Computed values

[DFT (r2SCAN)] trigonal RbNaTiF6 in P312: effective hole mass along the crystallographic c axis = 30 m₀
[DFT (r2SCAN)] hexagonal KAlGeO4 in P6_3: valence-band hole effective mass within the ab plane = 8.7 m₀, effective hole mass along the crystallographic c axis = 1.6 m₀